Simulation summary

When SnMgN2 (space group R3m) ((11-20) plane strained biaxially by +1%) is calculated with PBEsol, the strain along the (11-20) plane normal is -0.624 %. When α-Cr2O3 ((11-20) plane strained biaxially by -0.5%) is calculated with PBEsol, the strain along the (11-20) plane normal is 0.540 %. When Pd2SeTe (space group P-6m2) (+1% biaxial strain in the (11-20) plane) is calculated with PBE, the strain along the (11-20) plane normal is -1.506 %. We ran r2SCAN on Mo6WC7 (space group P-6m2) ((11-20) plane strained biaxially by -0.8%) and found that its strain along the (11-20) plane normal is 0.517 %.